DFT results

* aqueous hydrolysis of the silicon–nitrogen bond by H2O in silicon nitride modeled as the Si(NH$_2$)$_2$(OH)-NHSiH$_3$ cluster, pure water, 4 explicit water molecules added, via the associative pathway: B3LYP-D4/C-PCM (remark: this method missed its lab check; ωB97M-V's Si-N barriers are far below those from measured etch rates) free energy rise between the two structures that determine the ωB97M-V barrier (25 °C) 61.8 kJ mol⁻¹
* Al$_8$SbAs$_7$ (F$\bar{4}$3m), point defect $\mathrm{Sn_{Sb}}$, atomically ordered alloy: r²SCAN Q$_{Bader}$(Sn), q = -1 -2.18 e
* HZO (Pc), $\mathrm{Vac_{O}}$-$\mathrm{H_{i}}$ associate, 2Hf+1Zr-coordinated O site (mean 2.11 Å), net spin polarization 1 μB in the +2 charge state and 0 μB in the +1 charge state, +2 state taken in its metastable configuration: HSE (remark: one charge is never the lowest (negative U); the pair isn't bound at some charges) configuration coordinate displacement ΔQ for the +2/+1 transition 3.15 amu^½ Å, largest shift in atomic position between the relaxed +2 and +1 charge states 0.16 Å
* V_O with NH added near the interface between amorphous Al$_2$O$_3$ and β-Ga$_2$O$_3$($\bar{2}$01), β-Ga$_2$O$_3$, d = 1.1 Å from interface 1: HISS (remark: one site in one model; shallow levels aren't counted; the passivant doesn't stay bonded at the defect; includes a wider rearrangement of the stack) most stable charge state q with Fermi level at the valence-band maximum of β-Ga$_2$O$_3$ 2 e, stable charge with the Fermi level at the CBM of β-Ga$_2$O$_3$ 0.00 e